crystal, space group, method, remark, result
cubic titanium niobium carbide Ti₃NbC₄, Pm3̄m, r2SCAN, -, driving force (−ΔE) for reaction with solid copper 0.00 eV per Cu atom; first-step mass gain due to Cu uptake 0.0 %
monoclinic yttrium molybdenum nitride YMoN₃, C2/c, r2SCAN, -, driving force (−ΔE) for reaction with solid copper 0.00 eV per Cu atom; first-step mass gain due to Cu uptake 0.0 %
monoclinic scandium zirconium nitride Sc₈ZrN₆, C2/m, r2SCAN, the crystal is unstable, driving force (−ΔE) for reaction with solid copper 3.01 eV per Cu atom
NbNiB3, Cmcm, r2SCAN, the crystal is unstable, driving force (−ΔE) for reaction with solid copper 0.03 eV per Cu atom
HfTi2N2, Immm, r2SCAN, -, driving force (−ΔE) for reaction with solid copper 0.09 eV per Cu atom; first-step mass gain due to Cu uptake 49.1 %
monoclinic zirconium nickel silicide Zr₂Ni₂Si₃, C2/m, r2SCAN, the crystal is unstable, driving force (−ΔE) for reaction with solid copper 1.68 eV per Cu atom
orthorhombic Ti₈ON₃, Immm, r2SCAN, the crystal is unstable, driving force (−ΔE) for reaction with solid copper 0.21 eV per Cu atom